Simulation summary

At the PBEsol level, Rb₂HgBi (Cmcm) shows a lowest optical-branch frequency at the BZ center (negative for an imaginary mode) of -32.10 cm-1.
According to rev-vdW-DF2, AuCaBi (F-43m) has a lowest optical-branch frequency at the BZ center (negative for an imaginary mode) of 89.97 cm-1.
According to HSE06, BaEu₃Zn₂ (P4mm) has a lowest optical-branch frequency at the BZ center (negative for an imaginary mode) of 28.00 cm-1.
At the r2SCAN level, ordered CaHf₀.₅Zr₀.₅As₂ (P2/m) (fixed Ca₂HfZrP₄ cell) shows a lowest optical-branch frequency at the BZ center (negative for an imaginary mode) of 92.43 cm-1.
At the PBEsol level, NiPt (R-3m) (+0.75% biaxial strain in the (10-10) plane) shows a lowest optical-branch frequency at the BZ center (negative for an imaginary mode) of 130.8 cm-1.
At the HSE06 level, Ta₂IrAl₃ (P6₃/mmc) shows a lowest optical-branch frequency at the BZ center (negative for an imaginary mode) of 39.34 cm-1.
According to r2SCAN, ordered Cs₀.₅K₀.₅HI₂ (I422) (at 2 gigapascals) has a lowest optical-branch frequency at the BZ center (negative for an imaginary mode) of 17.07 cm-1.
According to rev-vdW-DF2, SiP (P3̄m1) (biaxially strained by -0.5% in the (0001) plane) has a lowest optical-branch frequency at the BZ center (negative for an imaginary mode) of 106.6 cm-1, a mean κ_lat (T = 300 K) of 59.52 W/(m·K), a κL perpendicular to c at 300 K of 87.09 W/(m·K), a lattice thermal conductivity parallel to c (300 K) of 4.359 W/(m·K) and a mean κ_lat of the monoisotopic crystal at T = 300 K of 60.94 W/(m·K).